1. HfSeTe, two-dimensional crystal, strained +4.8% along both in-plane axes: DFT-LDA (remark: doubtful) IP 5.18 eV
2. SrRh2 (Fd-3m): RPBE (remark: without LO-TO splitting) highest optical phonon frequency at Γ 207 cm⁻¹